DFT results

* aqueous equilibrium N2H6²⁺ ⇌ N2H5⁺ + H⁺, ligand, in any protonation state: hydrazine: ωB97M-V/SMD//B3LYP-D4 with no outer waters and a literature proton hydration energy (remark: this method missed its lab check; the method's mean absolute error on like measurements is 3.0 log units) pKa value at 25 °C -13.8, standard reaction free energy ΔG° at 25 °C -78.7 kJ mol⁻¹
* loss of H⁺ from [Cr(HO2)(H2O)5]²⁺ to form [Cr(HO2)(OH)(H2O)4]⁺ in aqueous solution, ligand, in any protonation state: peroxide: ωB97M-V/C-PCM//B3LYP-D4 with no outer waters and a literature proton hydration energy (remark: the same calculation in ωB97M-V/SMD missed its lab check) pKa value at 25 °C -4.3